Computed values

1. tetragonal Zn5CuFe4 in P4/mmm: r2SCAN with spin–orbit coupling magnetocrystalline anisotropy energy per unit volume -0.076 MJ/m³, MAE -0.015 meV per magnetic atom
2. tetragonal BaFe2CmO5 in P4/mmm: r2SCAN with spin–orbit coupling magnetocrystalline anisotropy energy per unit volume 0.47 MJ/m³, MAE 0.12 meV per magnetic atom
3. tetragonal NiV2Ti2 in I4/mmm: r2SCAN with spin–orbit coupling magnetocrystalline anisotropy energy per unit volume 0.016 MJ/m³, MAE 0.0034 meV per magnetic atom
4. orthorhombic Ga7Fe5Sc in Imm2: r2SCAN with spin–orbit coupling magnetocrystalline anisotropy energy per unit volume 0.31 MJ/m³, MAE 0.070 meV per magnetic atom, anisotropy field Ba 1.1 T, magnetic hardness parameter √(K/(μ₀M_s²)) 0.87, upper limit of the energy product 100 kJ/m³
5. tetragonal CuMnBaAs2 in I-4m2: r2SCAN with spin–orbit coupling magnetocrystalline anisotropy energy per unit volume -0.14 MJ/m³, MAE -0.094 meV per magnetic atom
6. hexagonal TiTe in P63/mmc: r2SCAN with spin–orbit coupling magnetocrystalline anisotropy energy per unit volume 0.80 MJ/m³, MAE 0.23 meV per magnetic atom
7. Cs2NaMoCl6 double perovskite in Fm-3m: r2SCAN with spin–orbit coupling magnetocrystalline anisotropy energy per unit volume 0.0018 MJ/m³, MAE 0.0031 meV per magnetic atom
8. V12FeSi3 in Pmmm: r2SCAN with spin–orbit coupling magnetocrystalline anisotropy energy per unit volume 0.026 MJ/m³, MAE 0.033 meV per magnetic atom
9. hexagonal GaAuV4N2 in P-6m2: r2SCAN with spin–orbit coupling magnetocrystalline anisotropy energy per unit volume -0.31 MJ/m³, MAE -0.047 meV per magnetic atom
10. orthorhombic AuPd4Co in Pmmm: r2SCAN with spin–orbit coupling magnetocrystalline anisotropy energy per unit volume 2.05 MJ/m³, MAE 1.1 meV per magnetic atom, anisotropy field Ba 13 T, magnetic hardness parameter √(K/(μ₀M_s²)) 3.96, upper limit of the energy product 33 kJ/m³
11. tetragonal MnSr2S2F2 in P-4m2: r2SCAN with spin–orbit coupling magnetocrystalline anisotropy energy per unit volume 0.011 MJ/m³, MAE 0.0097 meV per magnetic atom
12. tetragonal CoMnTi4 in P4/mmm: r2SCAN with spin–orbit coupling magnetocrystalline anisotropy energy per unit volume 0.044 MJ/m³, MAE 0.013 meV per magnetic atom, anisotropy field Ba 0.22 T, magnetic hardness parameter √(K/(μ₀M_s²)) 0.47, upper limit of the energy product 50 kJ/m³
13. tetragonal Pd4Ru in I4/m: r2SCAN with spin–orbit coupling magnetocrystalline anisotropy energy per unit volume 0.63 MJ/m³, MAE 0.29 meV per magnetic atom
14. tetragonal NiFe3 in P4/mmm: r2SCAN with spin–orbit coupling magnetocrystalline anisotropy energy per unit volume 0.21 MJ/m³, MAE 0.015 meV per magnetic atom, anisotropy field Ba 0.23 T, magnetic hardness parameter √(K/(μ₀M_s²)) 0.22, upper limit of the energy product 371 kJ/m³
15. hexagonal CrHf6Te2 in P-62m: r2SCAN with spin–orbit coupling magnetocrystalline anisotropy energy per unit volume 0.63 MJ/m³, MAE 0.74 meV per magnetic atom
16. tetragonal FeCrCaP2 in I-4m2: r2SCAN with spin–orbit coupling magnetocrystalline anisotropy energy per unit volume 0.11 MJ/m³, MAE 0.028 meV per magnetic atom
17. trigonal CrMnNaCl6 in P-31c: r2SCAN with spin–orbit coupling magnetocrystalline anisotropy energy per unit volume -0.036 MJ/m³, MAE -0.023 meV per magnetic atom
18. tetragonal IrFe2Zr3 in P4/mmm: r2SCAN with spin–orbit coupling magnetocrystalline anisotropy energy per unit volume -0.38 MJ/m³, MAE -0.12 meV per magnetic atom, magnetization due to electron spin 0.16 T
19. tetragonal CoLa2Sb4 in P-4m2: r2SCAN with spin–orbit coupling magnetocrystalline anisotropy energy per unit volume 0.072 MJ/m³, MAE 0.087 meV per magnetic atom
20. MnAg2Au9 in P4/mmm: r2SCAN with spin–orbit coupling magnetocrystalline anisotropy energy per unit volume 0.20 MJ/m³, MAE 0.26 meV per magnetic atom
21. cubic GaRhMnNb in F-43m: r2SCAN with spin–orbit coupling magnetocrystalline anisotropy energy per unit volume -0.19 MJ/m³, MAE -0.071 meV per magnetic atom
22. CoNi3Cu in R3m: r2SCAN with spin–orbit coupling magnetocrystalline anisotropy energy per unit volume 0.61 MJ/m³, MAE 0.051 meV per magnetic atom, anisotropy field Ba 1.9 T, magnetic hardness parameter √(K/(μ₀M_s²)) 1.09, upper limit of the energy product 130 kJ/m³
23. rhombohedral Os3CoY2 in R-3m: r2SCAN with spin–orbit coupling magnetocrystalline anisotropy energy per unit volume 1.62 MJ/m³, MAE 1.0 meV per magnetic atom
24. hexagonal Al3CuCo2Zr3 in P-62m: r2SCAN with spin–orbit coupling magnetocrystalline anisotropy energy per unit volume -0.48 MJ/m³, MAE -0.22 meV per magnetic atom